DFT results

Calculations on BaCaNi (space group P21/m) with SevenNet-0 (machine-learned potential) (remark: doubtful: it relaxed to a cell whose proportions differ from the given one's by over 8%; without LO-TO splitting) yield a highest phonon wavenumber at q = 0 (without LO–TO splitting) of 179 cm⁻¹.

Calculations on Co$_{7}$Ag (space group Fm$\bar{3}$m) (at the lattice parameters of Co$_{7}$Cu) with HSE06 (remark: without LO-TO splitting) yield a highest phonon wavenumber at q = 0 (without LO–TO splitting) of 324 cm⁻¹.

Calculations on MgBiO3 (space group R-3) (+2% biaxial strain in the (10-10) plane) with HSE06 (remark: without LO-TO splitting) yield a highest phonon wavenumber at q = 0 (without LO–TO splitting) of 595 cm⁻¹.

With r2SCAN, we obtain for HfS (space group I4$_{1}$md) (at the lattice parameters of TiS) (remark: without LO-TO splitting) a highest phonon wavenumber at q = 0 (without LO–TO splitting) of 431 cm⁻¹.

With r2SCAN, we obtain for hexagonal ZnTiO$_{3}$ ([0001] axis strained uniaxially by +0.75%) (remark: without LO-TO splitting) a highest phonon wavenumber at q = 0 (without LO–TO splitting) of 704 cm⁻¹.

Calculations on Ti$_{3}$In (space group I4/mmm) (+2% [001] uniaxial strain, lateral dimensions fixed) with LDA (remark: without LO-TO splitting) yield a highest phonon wavenumber at q = 0 (without LO–TO splitting) of 265 cm⁻¹.

With HSE06, we obtain for Ir$_{2}$CuZn (space group P4mm) ([100] axis strained uniaxially by +1.5%) (remark: without LO-TO splitting) a highest phonon wavenumber at q = 0 (without LO–TO splitting) of 221 cm⁻¹.

With MACE-MPA-0 (machine-learned potential), we obtain for NaZnCl$_{3}$ (space group R$\bar{3}$) (at the lattice parameters of NaMnCl$_{3}$) (remark: without LO-TO splitting) a highest phonon wavenumber at q = 0 (without LO–TO splitting) of 233 cm⁻¹.

With PET-OMAD-S (machine-learned potential), we obtain for IrB$_{2}$ (space group Pmmn) (remark: without LO-TO splitting) a highest phonon wavenumber at q = 0 (without LO–TO splitting) of 783 cm⁻¹.

Calculations on Ca$_{8}$AgPd$_{3}$ (space group P422) with PET-MAD-S 1.6 (machine-learned potential) (remark: without LO-TO splitting) yield a highest phonon wavenumber at q = 0 (without LO–TO splitting) of 206 cm⁻¹.

With HSEsol, we obtain for epsilon-NiIn (space group P6/mmm) (remark: without LO-TO splitting) a highest phonon wavenumber at q = 0 (without LO–TO splitting) of 253 cm⁻¹.

With rVV10, we obtain for C$_{3}$H$_{12}$GaN (space group R3m) (remark: without LO-TO splitting) a highest phonon wavenumber at q = 0 (without LO–TO splitting) of 3048 cm⁻¹.

Calculations on CsRbCdZn2O4 (space group Cm) with PBEsol (remark: without LO-TO splitting) yield a highest phonon wavenumber at q = 0 (without LO–TO splitting) of 465 cm⁻¹.

Calculations on Ta$_{4}$CuAgAl$_{6}$ (space group C2/m) with PBEsol (remark: without LO-TO splitting) yield a highest phonon wavenumber at q = 0 (without LO–TO splitting) of 358 cm⁻¹.

Calculations on MnPd$_{2}$Ga (space group Fm$\bar{3}$m) with HSE06 (remark: without LO-TO splitting) yield a highest phonon wavenumber at q = 0 (without LO–TO splitting) of 212 cm⁻¹.

With PBEsol, we obtain for Fe$_{5}$NiGa$_{2}$ (space group I4/mmm) (biaxially strained by -2% in the (100) plane) (remark: without LO-TO splitting) a highest phonon wavenumber at q = 0 (without LO–TO splitting) of 338 cm⁻¹.

With MACE-MPA-0 (machine-learned potential), we obtain for CaGa$_{2}$Sb$_{2}$O$_{7}$ (space group R32) (remark: without LO-TO splitting) a highest phonon wavenumber at q = 0 (without LO–TO splitting) of 810 cm⁻¹.

Calculations on L12 TiIr$_{3}$ (space group Pm$\bar{3}$m) (biaxially strained by +1% in the (111) plane) with PBEsol (remark: without LO-TO splitting) yield a highest phonon wavenumber at q = 0 (without LO–TO splitting) of 218 cm⁻¹.

Calculations on Ni$_{5}$Pb (space group R32) with EAM (force field) (remark: without LO-TO splitting) yield a highest phonon wavenumber at q = 0 (without LO–TO splitting) of 216 cm⁻¹.

With LDA, we obtain for Hg2CuTi-type Ti$_{2}$CoGa (remark: without LO-TO splitting) a highest phonon wavenumber at q = 0 (without LO–TO splitting) of 278 cm⁻¹.

Calculations on Rb$_{3}$AuSeS (space group R3c) (at the lattice parameters of K$_{3}$AuSeS) with PBEsol (remark: without LO-TO splitting) yield a highest phonon wavenumber at q = 0 (without LO–TO splitting) of 358 cm⁻¹.

With MACE-MPA-0 (machine-learned potential), we obtain for L10 FePt (remark: without LO-TO splitting) a highest phonon wavenumber at q = 0 (without LO–TO splitting) of 198 cm⁻¹.

With PET-OMat-S (machine-learned potential), we obtain for CoPt$_{8}$ (space group I4/mmm) (remark: without LO-TO splitting) a highest phonon wavenumber at q = 0 (without LO–TO splitting) of 171 cm⁻¹.

Calculations on RhP (space group P63/mmc) with MACE-MPA-0 (machine-learned potential) (remark: without LO-TO splitting) yield a highest phonon wavenumber at q = 0 (without LO–TO splitting) of 294 cm⁻¹.

Calculations on CdHgZn$_{3}$Te$_{5}$ (space group R3m) with Stillinger-Weber (force field) (remark: without LO-TO splitting) yield a highest phonon wavenumber at q = 0 (without LO–TO splitting) of 270 cm⁻¹.

With HSE06, we obtain for Sr$_{2}$CuO$_{3}$ (space group Immm) (biaxially strained by +1.2% in the (001) plane) (remark: without LO-TO splitting) a highest phonon wavenumber at q = 0 (without LO–TO splitting) of 498 cm⁻¹.

Calculations on MoCo (space group Pmma) with MACE-MPA-0 (machine-learned potential) (remark: without LO-TO splitting) yield a highest phonon wavenumber at q = 0 (without LO–TO splitting) of 208 cm⁻¹.

Calculations on GeCl$_{4}$ (space group C2/c) (P = 3 GPa) with HSE06+D3(BJ) (remark: without LO-TO splitting) yield a highest phonon wavenumber at q = 0 (without LO–TO splitting) of 475 cm⁻¹.

With rVV10, we obtain for WMo$_{2}$S$_{4}$Te$_{2}$ (space group Cm) (+2% [010] uniaxial strain, lateral dimensions fixed) (remark: without LO-TO splitting) a highest phonon wavenumber at q = 0 (without LO–TO splitting) of 397 cm⁻¹.

Calculations on WHf$_{3}$O$_{8}$ (space group P$\bar{6}$m2) with r2SCAN+rVV10 (remark: without LO-TO splitting) yield a highest phonon wavenumber at q = 0 (without LO–TO splitting) of 733 cm⁻¹.

Calculations on Ge3Si11 (space group R3m) (+2.4% uniaxial strain along [1-100], other dimensions held) with Tersoff (force field) (remark: without LO-TO splitting) yield a highest phonon wavenumber at q = 0 (without LO–TO splitting) of 510 cm⁻¹.

Calculations on ZnCd3SSe2Te (space group Cm) (+3% uniaxial strain along [010], other dimensions held) with PET-OMat-S (machine-learned potential) (remark: without LO-TO splitting) yield a highest phonon wavenumber at q = 0 (without LO–TO splitting) of 240 cm⁻¹.